DD-PBE0 run on hydrogen interstitial (H_i) in amorphous Sn-Zn oxide with Sn:Zn = 1:1, 155-atom sample no. 4, Fermi level at the conduction band minimum, against ½H2 (remark: a learned potential made the glass; the activation energy is too high, to judge by measurements on In-Ga-Zn oxides) finished: ΔEf(min) + ΔEm(long-range) for charge state +1 = 0.33 eV
r2SCAN+rVV10 run on clean Ru(0001) surface, band of the C-O stretch of O bonded to C and Cu (one mode per cell) at the reacting site after the step Cu(acac)2 → Cu(acac)* + acac*, 1.0 nm² cell (remark: such values missed their lab check in r2SCAN+rVV10; the product may have lower forms) finished: harmonic vibrational wavenumber ν̃ = 1526 cm-1, ν̃_harm with H replaced by ²H = 1503 cm-1
DFT-PBEsol run on one Pd adatom on the clean monoclinic HfO2(-111) surface (remark: the same calculation in r2SCAN+rVV10 missed its lab check on metal adatoms) finished: ΔE_ads from the free atom (negative = exothermic) = -2.310 eV
HSE06 ΔSCF on r2SCAN+rVV10 geometries run on Si0.5Ge0.5(100)-(2×1), with one Cl on each dimer atom, C atom (in C2H5Zn; bonded to 2 H, C and Zn) of reacted ZnEt2 (split into C2H5ClZn (with Cl from the slab, on Cl) and C2H5 (on Ge)), coverage 0.82 per nm² (remark: not checked against measurements; one random arrangement of the alloy; other products may be lower) finished: C 1s core-level shift vs. C bonded to 2 H, C and Zn in gas-phase ZnEt2 = -0.21 eV
HSE06 on r2SCAN+rVV10 geometries run on Nd-doped tetragonal (P42/nmc) HfO2 with Nd on 6.25% of cation sites and compensating vacancies on 1.56% of O sites, clamped to the polar phase's (111) plane at -2% biaxial strain, in its own lowest orientation, one quasi-random Hf30Nd2O63 cell (remark: not checked against measurements; the tetragonal cell is distorted, and is tetragonal only on average; 4f levels left out) finished: top of the occupied states relative to that of the polar orthorhombic Pca2_1 film, anion-aligned = 0.01 eV, CBM relative to the polar Pca21 film's CBM, anion-aligned = 0.58 eV
HSE06 on r2SCAN geometries run on a-InGaZnO4 (low density, 5.24 g/cc), O vacancy holding one H (charge 0; as H on metal; the missing O was bonded to 2 In and 2 Zn; nearest metals Zn at 1.8 Å, Zn at 2.0 Å, Ga at 3.3 Å, In at 3.3 Å and In at 3.4 Å) (remark: not checked against measurements; a learned potential made the glass; it may ionize in a larger cell; this form is never the stable one in HSE06) finished: standard deviation of the full EPR spectrum due to In, Ga and H hyperfine splittings = 579.1 mT, overall ESR hyperfine broadening from In, Ga and H nuclei (standard deviation σ, single dominant nucleus excluded) = 19.4 mT, effective fraction of the ~170-atom cell over which the spin is delocalised (participation ratio) = 0.025
r2SCAN+rVV10//rev-vdW-DF2 run on reaction NiCp(NO)* → Ni(cyclo[CCHCHCHCH])(NO)* + H* on Ni/Si-terminated NiSi(111) precovered with 2.6 Si per nm², 1.16 nm² cell (remark: the same calculation in rev-vdW-DF2 missed its lab check on clean surfaces' barriers) finished: transition-state energy referenced to the vapour-phase reactant = -0.90 eV
DFT-r2SCAN run on non-crystalline In-Zn oxide of metal composition In:Zn = 5:1, O atom (bonded to 3 In; 2.91 Å from the defect) at an O vacancy with one H 4.1 Å away (charge +1; as H on metal; the missing O was bonded to 4 In; the metals nearest to the vacant site are In at 2.2 Å, In at 2.3 Å, In at 2.5 Å, In at 2.7 Å and Zn at 2.9 Å) (remark: not checked against measurements; a learned potential made the glass; without the cell's charged background, about 0.2 eV higher per unit of positive charge; with the core hole its sign may differ) finished: O 1s XPS binding energy shift (initial-state approximation) referenced to the mean of all O sites in the defect-free film = -0.54 eV, initial-state O 1s core-level binding energy shift relative to the same atom in the defect-free structure = 0.01 eV